Simulation summary

| formula | case | method | remark | result |
|---|---|---|---|---|
| gaseous Mo(SiMe3)F5 | name: pentafluoro(trimethylsilyl)molybdenum | PBE0-D3(BJ)//ωB97X-D3(BJ) | not checked against measurements; lacks the spin-orbit correction; the neutral has a lower form | AEA (anion consists of loosely bound fragments) 3.52 eV |
| aqueous equilibrium [Sc(H2O)7]³⁺ + NH3 ⇌ [Sc(NH3)(H2O)7]³⁺ | - | DLPNO-CCSD(T)/CBS//B3LYP-D4 plus ωB97M-V/SMD solvation with no outer waters | the same calculation in ωB97M-V/SMD missed its lab check; the method's mean absolute error on like measurements is 9.5 log units | decadic logarithm of the complexation constant at 25 °C 1.1 |
| amorphous mixed oxide of indium, gallium and zinc in the atomic proportions 1:1:4 | Zn atom (bonded to 4 O; 3.83 Å from the defect) at interstitial H (charge -1; as a hydroxyl; nearest metals Zn at 2.4 Å, Zn at 2.5 Å, Ga at 2.5 Å, Ga at 2.8 Å and In at 3.2 Å) | HSE06 on r²SCAN geometries | such values missed their lab check; a learned potential made the glass; it may ionize in a larger cell; metals trap two of the electrons, and in HSE06 such forms are almost never as stable as charge +1; includes a lasting rearrangement of the glass; the sign means little, as η is near 1 | zinc-67 quadrupolar coupling C_Q 25.0 MHz |
| the reaction Al(acac)(CH3)2* → Al(CH3)2* + acac* on Mo(321) | acac: acetylacetonate | harmonic transition-state theory on r²SCAN+rVV10//rev-vdW-DF2 | the same calculation in rev-vdW-DF2 missed its lab check on barriers; the barrier may be far too high, as the path may not begin at the reactant's lowest pose | log10(k$_{f}$/s⁻¹) at 200 °C 2.9; log10(k$_{f}$/s⁻¹) at 300 °C 4.8; log10(k$_{f}$/s⁻¹) at 400 °C 6.1; 300 °C reverse rate constant per site at unit coverages, log10(k/s⁻¹) 3.5; reactive sticking coefficient at 300 °C (log10) 0.0 |
| bare monoclinic HfO2(-111) | one impact of a neutral 25 eV H atom, incident along the normal, on a line that passes 0.80 Å from O 1.2 Å below the top and 1.59 Å from Hf 1.2 Å below the top, slab at 0 K | r²SCAN molecular dynamics | one trajectory, not a mean | closest approach d$_{min}$ of the incident particle to any Hf atom 1.37 Å; closest approach d$_{min}$ of the incident particle to any O atom 0.67 Å; maximum recoil energy E$_{r}$,max of O slab atoms 0.84 eV; maximum recoil energy E$_{r}$,max of Hf slab atoms 0.02 eV |
| an O vacancy in amorphous In-Ga-Zn oxide (In:Ga:Zn = 2:3:1) | 174-atom sample no. 3 | r²SCAN + transition-state theory | a learned potential made the glass; not checked against measurements | log10 of the effective defect diffusivity in cm²/s at 100 °C, Fermi level at the conduction band minimum, including trapping at charge 0 -20.6; log10 of the effective defect diffusivity in cm²/s at 200 °C, Fermi level at the conduction band minimum, including trapping at charge 0 -16.8; log10 of the effective defect diffusivity in cm²/s at 300 °C, Fermi level at the conduction band minimum, including trapping at charge 0 -14.3; log10 of the effective defect diffusivity in cm²/s at 400 °C, Fermi level at the conduction band minimum, including trapping at charge 0 -12.6 |
| wurtzite GaN with B on 4.17% of the cation sites | (0001) film at -3% biaxial strain, one quasi-random Ga46B2N48 cell, single domain | DFT (LDA) | not checked against measurements | piezoelectric stress constant e33 0.46 C/m2; piezoelectric stress constant e31 -0.74 C/m2; piezoelectric stress constant e15 -0.47 C/m2; e31,f -0.85 C/m2 |
| bare Pt(111) surface | ordered monolayer of the thiol C4H10S (R-SH → RS* + ½ H2, R = butyl), 4.28 molecules/nm², 2 per cell | r²SCAN+rVV10 on rev-vdW-DF2 geometries | this kind of calculation missed its lab check; such changes were mostly too negative | Φ$_{coated}$ − Φ$_{uncoated}$ -2.22 eV |
| reaction TiCl4(g) + 2 SiHCl3(g) + 4 H2(g) → TiSi2(s) + 10 HCl(g) | - | ωB97M-V with measured sublimation enthalpies and rev-vdW-DF2's formation energy of the solid | this method missed its lab check | 298 K reaction enthalpy 6.55 eV |
| CH adsorbed on Ru(0001) precovered with 3.9 O per nm² | 1.02 nm² cell | r²SCAN+rVV10//rev-vdW-DF2 | the same calculation in rev-vdW-DF2 missed its lab check on clean surfaces | formation energy with CH$_{4}$(g) and H$_{2}$(g) as reference states 1.03 eV; adsorption energy difference from the bare surface (positive if weaker) 0.59 eV |
| perovskite PbTiO3 | (001) film at +1% biaxial strain, space group Amm2, pseudocubic axes a ≤ b | r²SCAN+rVV10 | not checked against measurements | unit-cell edge length a 4.026 Å; b lattice parameter 4.026 Å; lattice parameter c 3.867 Å; V per formula unit 62.67 Å3; mean metal–anion–metal bridging angle between octahedra 166.5 degrees |
| HfO$_{2}$/SiO$_{2}$ bilayer on (110) silicon | Si atom (bonded to 4 Si at 2.35 to 2.36 Å; 6.4 Å into the Si from the Si/SiO2 interface at the channel's upper face) in a stack | r²SCAN ΔSCF on HSE06 geometries | atoms' shifts narrowly missed their lab check; one small model of the interface; the frozen core made Si's shifts 12% too large in test molecules | Si 2p binding energy shift relative to the average inside the Si layer 0.00 eV |